First-principles data

We ran r2SCAN meta-GGA on Te on As's site next to a vacancy of Al in zinc-blende AlAs (space group F-43m) (in its lowest form at each charge) (remark: not checked against measurements) and found that its relaxation volume in charge state -2 with the Fermi level at the valence band maximum is -1.2 Å^3, its charge-state -2 relaxation volume, Fermi level pinned to the conduction band edge is 5.1 Å^3, its gradient of formation energy against tensile biaxial strain, (001) plane, charge -2, p-type limit (EF at VBM) is 6 meV/%, its strain derivative of the defect formation energy for uniaxial stress along [110] (tensile strain positive), charge state -2, EF at the VBM, minimum over defect orientations is -4 meV/% and its strain coefficient of the formation energy (tension positive) for uniaxial loading along [110] with free lateral relaxation, most positive over orientations, charge -2, Fermi level at EV is 10 meV/%.